Calculated properties

r2SCAN with HSE06's shift predicts that non-crystalline Se0.95As0.05 (remark: a learned potential made the glass; this method failed a lab check: Tauc gap, between like materials) has a calculated Tauc gap of 1.59 eV. r2SCAN with HSE06's shift predicts that non-crystalline S0.5Ge0.32Te0.18 (remark: a learned potential made the glass; this method failed a lab check: Tauc gap, between like materials) has a calculated Tauc gap of 1.30 eV. r2SCAN with HSE06's shift predicts that non-crystalline arsenic-antimony-tellurium (40 at.% As, 30 at.% Sb and 30 at.% Te) (remark: a learned potential made the glass; this method failed a lab check: Tauc gap, between like materials) has a calculated Tauc gap of 0.471 eV. r2SCAN with HSE06's shift predicts that amorphous Si49Y30Al21 oxynitride with 18% N (remark: a learned potential made the glass) has a calculated Tauc gap of 5.22 eV and a refractive index at 633 nm of 1.786. r2SCAN with HSE06's shift predicts that non-crystalline Te0.64Si0.21Sb0.15 (remark: a learned potential made the glass; this method failed a lab check: Tauc gap, between like materials) has a calculated Tauc gap of 1.05 eV. r2SCAN with HSE06's shift gives non-crystalline Zr0.5Bi0.38Ti0.12O1.81 (remark: a learned potential made the glass) a calculated Tauc gap of 3.71 eV and a refractive index at 633 nm of 2.309. r2SCAN with HSE06's shift predicts that non-crystalline Si0.5K0.26Na0.18Mg0.06O1.28 (remark: a learned potential made the glass) has a calculated Tauc gap of 5.48 eV and a refractive index at 633 nm of 1.505. r2SCAN with HSE06's shift gives amorphous Si52Al24Y24 oxide (remark: a learned potential made the glass) a calculated Tauc gap of 6.49 eV and a refractive index at 633 nm of 1.646. r2SCAN with HSE06's shift gives non-crystalline silicon aluminum oxynitride (Si0.64Al0.36O1.463N0.238) (remark: a learned potential made the glass) a calculated Tauc gap of 6.12 eV and a refractive index at 633 nm of 1.603. r2SCAN with HSE06's shift gives amorphous Ge25Si8S43Se24 (remark: a learned potential made the glass; this method failed a lab check: Tauc gap, between like materials) a calculated Tauc gap of 1.97 eV. r2SCAN with HSE06's shift predicts that amorphous Sb22Ge21Te29Se28 (remark: a learned potential made the glass; this method failed a lab check: Tauc gap, between like materials) has a calculated Tauc gap of 0.830 eV. r2SCAN with HSE06's shift gives non-crystalline silicon boron oxynitride (Si0.64B0.36O1.213N0.404) (remark: a learned potential made the glass) a calculated Tauc gap of 5.61 eV and a refractive index at 633 nm of 1.594. r2SCAN with HSE06's shift gives non-crystalline Hf0.54Nb0.36Y0.1O2.13 (remark: a learned potential made the glass) a calculated Tauc gap of 4.36 eV and a refractive index at 633 nm of 2.125. r2SCAN with HSE06's shift gives non-crystalline La0.87Zr0.13Ox (remark: a learned potential made the glass) a calculated Tauc gap of 5.01 eV and a refractive index at 633 nm of 2.098. r2SCAN with HSE06's shift predicts that non-crystalline Te0.57Ge0.18S0.15Ga0.1 (remark: a learned potential made the glass; this method failed a lab check: Tauc gap, between like materials) has a calculated Tauc gap of 0.765 eV. r2SCAN with HSE06's shift predicts that non-crystalline Zr0.5Ti0.4Bi0.1O1.95 (remark: a learned potential made the glass) has a calculated Tauc gap of 4.19 eV.